DFT results

trigonal RuCoNiSi6 [P3m1], +3% biaxial strain in the (0001) plane, other dimensions held / DFT-PBEsol / density of states N(E) averaged over approximately EF ± 0.2 eV 0.386 states/eV per atom / strain energy per atom 27.15 meV per atom / mean biaxial stress (tension positive) 9.983 GPa